PNbAs2I2 in Imm2 by PBEsol (remark: doubtful: the average over energy may be far from the value at the Fermi level itself, and can even change the other way) => D(E) averaged from about 0.4 eV below to about 0.4 eV above EF 0.429 states/eV per atom
Zr3TiN2 in Pm by PBE => D(E) averaged from about 0.4 eV below to about 0.4 eV above EF 0.532 states/eV per atom, ΔE relative to the Amm2 configuration 0.003 meV per atom
Hf7ZrC8 in C2/m, 10 GPa by PBEsol => D(E) averaged from about 0.4 eV below to about 0.4 eV above EF 0.144 states/eV per atom
Bi7AsSe4 in P3m1, +3% shear deformation between [1-100] and [0001] by PBE+D4 => D(E) averaged from about 0.4 eV below to about 0.4 eV above EF 0.376 states/eV per atom